Formula & Case & Functional & Remark & Atoms-in-molecules (AIM) charge of the reacting Hf atom at the transition state [e] & Atoms-in-molecules (AIM) charge of the reacting O atom at the transition state [e] & Atoms-in-molecules (AIM) charge of the reacting N atom at the transition state [e] & Atoms-in-molecules (AIM) charge of the reacting H atom at the transition state [e] \\
\hline
amorphous HfO2 with 6.7 OH per nm² & reaction OH* + FC6H4NH2 → C6H5FN* + H2O, 1.19 nm² cell & r2SCAN+rVV10 & one patch of a glass that a learned potential made & 2.72 & -1.26 & -1.31 & 0.59 \\